Calculated properties

LaNiGa2 (Cmcm) by r2SCAN+rVV10 -> ρ_calc 7.17 g/cm³, ΔE vs. competing phases 9 meV/atom, E_coh 4.47 eV atom⁻¹, electronic density of states at the Fermi level N(EF) 0.76 per eV per atom
La2CdO2Se2 (P4_2/nmc) by PBE -> ρ_calc 6.09 g/cm³, ΔE vs. competing phases 2 meV/atom, E_coh 5.35 eV atom⁻¹; vs measured: density = 6.239 g/cm³ (tetragonal, calculated from lattice parameters)
Sr13Cu2S5 (P3m1), no spin by r2SCAN -> ρ_calc 3.20 g/cm³, E_coh 3.52 eV atom⁻¹, electronic density of states at the Fermi level N(EF) 0.591 per eV per atom
yavapaiite (ferric potassium sulfate) by r2SCAN -> ρ_calc 2.88 g/cm³, E_coh 4.54 eV atom⁻¹; vs measured: density = 2.88 g/cm³ (yavapaiite)
LiMo4O8 (P2) by r2SCAN+U -> ρ_calc 6.02 g/cm³
barium platinate (P6_3/mmc) by vdW-DF3-opt2 -> ρ_calc 8.32 g/cm³, ΔE vs. competing phases 19 meV/atom
TmOF (R-3m) by r2SCAN -> ρ_calc 9.13 g/cm³, ΔE vs. competing phases 10 meV/atom; vs measured: TmOF (phase not stated): density = 8.93 g/cm³
Ru2ZrIn (Fm-3m) by r2SCAN -> ρ_calc 10.10 g/cm³, E_coh 5.62 eV atom⁻¹, electronic density of states at the Fermi level N(EF) 0.98 per eV per atom
WNiBe (Cmcm) by r2SCAN -> ρ_calc 12.51 g/cm³, ΔE vs. competing phases 103 meV/atom, E_coh 5.68 eV atom⁻¹, electronic density of states at the Fermi level N(EF) 0.89 per eV per atom
Li2Sr3Fe4O11 (Cmmm) by r2SCAN+U -> ρ_calc 5.08 g/cm³, ΔE vs. competing phases 23 meV/atom, electronic density of states at the Fermi level N(EF) 0.08 per eV per atom
α-Li2IrO3 (C2/m) by PBE -> ρ_calc 7.60 g/cm³, ΔE vs. competing phases -47 meV/atom, E_coh 4.72 eV atom⁻¹
AlPO4 (I-4) by r2SCAN -> ρ_calc 2.20 g/cm³, E_coh 5.91 eV atom⁻¹; vs measured: AlPO4 (berlinite, P3121): density = 2.64 g/cm³
Y4Os3Ga5 (Amm2) by r2SCAN -> ρ_calc 9.66 g/cm³, E_coh 5.15 eV atom⁻¹, electronic density of states at the Fermi level N(EF) 0.645 per eV per atom
potassium lanthanum sulfide (R-3m) by PBE -> ρ_calc 3.41 g/cm³, ΔE vs. competing phases -147 meV/atom, E_coh 4.74 eV atom⁻¹
RbLuS2 (R-3m) by r2SCAN -> ρ_calc 5.16 g/cm³, ΔE vs. competing phases -197 meV/atom, E_coh 4.85 eV atom⁻¹
Gd2S3 (Pnma) by PBE -> ρ_calc 6.11 g/cm³, ΔE vs. competing phases 8 meV/atom, E_coh 5.41 eV atom⁻¹; vs measured: density = 6.19 g/cm³ (orthorhombic)
BaRuO2N (Imma) by r2SCAN -> ρ_calc 7.34 g/cm³, ΔE vs. competing phases 189 meV/atom, E_coh 5.18 eV atom⁻¹, electronic density of states at the Fermi level N(EF) 0.36 per eV per atom
BeCN2 (P2_1/c) by r2SCAN -> ρ_calc 2.70 g/cm³, ΔE vs. competing phases -80 meV/atom, E_coh 5.84 eV atom⁻¹
Mg2CdAs2 (P3m1) by r2SCAN -> ρ_calc 4.75 g/cm³, ΔE vs. competing phases 33 meV/atom, E_coh 2.60 eV atom⁻¹
YMnPd2 (Fm-3m) by r2SCAN -> ρ_calc 8.07 g/cm³, E_coh 4.54 eV atom⁻¹, electronic density of states at the Fermi level N(EF) 0.489 per eV per atom
Cs2AgCuCl5 (P4/mmm) by r2SCAN+rVV10 -> ρ_calc 3.95 g/cm³, ΔE vs. competing phases 4 meV/atom, E_coh 3.21 eV atom⁻¹, electronic density of states at the Fermi level N(EF) 0.07 per eV per atom
Sr3Fe2O5(OH)4 (P1) by r2SCAN+rVV10 -> ρ_calc 4.87 g/cm³, ΔE vs. competing phases 73 meV/atom, E_coh 4.80 eV atom⁻¹
Ti4Nb9 (I4/m) by PBEsol -> ρ_calc 7.62 g/cm³, electronic density of states at the Fermi level N(EF) 1.72 per eV per atom
TaTcSi (Pnma) by PBE -> ρ_calc 11.17 g/cm³, ΔE vs. competing phases 105 meV/atom, E_coh 7.04 eV atom⁻¹, electronic density of states at the Fermi level N(EF) 0.74 per eV per atom
chalcopyrite MgSiN2 (I-42d) by PBE -> ρ_calc 3.09 g/cm³, ΔE vs. competing phases 29 meV/atom, E_coh 5.27 eV atom⁻¹; vs measured: MgSiN2 (Pna21): density = 3.12 g/cm³ (X-ray density, X-ray powder diffraction)
MoMnAs2 (P6_3/mmc) by r2SCAN -> ρ_calc 7.36 g/cm³, ΔE vs. competing phases 29 meV/atom, E_coh 4.00 eV atom⁻¹, electronic density of states at the Fermi level N(EF) 0.13 per eV per atom
LiLaTe2 (Fm-3m) by PBE -> ρ_calc 5.74 g/cm³, ΔE vs. competing phases 187 meV/atom, E_coh 3.88 eV atom⁻¹
Cs2LiIr(CN)6 (Fm-3m) by r2SCAN+rVV10 -> ρ_calc 3.43 g/cm³, ΔE vs. competing phases 15 meV/atom, E_coh 5.69 eV atom⁻¹
NbTl3Po4 (I-43m) by r2SCAN+rVV10 -> ρ_calc 8.67 g/cm³, ΔE vs. competing phases 62 meV/atom, E_coh 3.14 eV atom⁻¹
Sc3VC4 (Immm) by r2SCAN -> ρ_calc 4.18 g/cm³, electronic density of states at the Fermi level N(EF) 0.33 per eV per atom
Ba2As (Pnma) by r2SCAN+rVV10 -> ρ_calc 5.33 g/cm³, ΔE vs. competing phases 65 meV/atom, electronic density of states at the Fermi level N(EF) 0.12 per eV per atom
CeNiGa2 (Cmmm) by r2SCAN -> ρ_calc 7.47 g/cm³, ΔE vs. competing phases -9 meV/atom, E_coh 4.22 eV atom⁻¹, electronic density of states at the Fermi level N(EF) 0.95 per eV per atom